DFT-PBEsol run on SnBi2Te4, sheet, on the lattice of GeBi2Te4 finished: wavenumber of the lowest-lying optical phonon at the Brillouin zone centre (negative if imaginary) = 27.30 cm⁻¹